[r²SCAN+U] BaCr3(P2O7)2 in P21/c, no. 14, temperature: 600 (remark: without scattering by spins): largest eigenvalue of κ_lat (r2SCAN+U, phonon BTE, T = 600 K) = 1.27 W/mK, directionally averaged isotopically pure lattice thermal conductivity κ_lat at 600 K from the Boltzmann transport equation with r²SCAN+U = 1.07 W/mK, a-axis lattice thermal conductivity κ_lat at 600 K (r2SCAN+U, phonon BTE) = 1.19 W/mK, lattice thermal conductivity along the b axis at 600 K (BTE, r2SCAN+U) = 0.81 W/mK, κ_L along c at 600 K (r2SCAN+U, phonon BTE) = 1.15 W/mK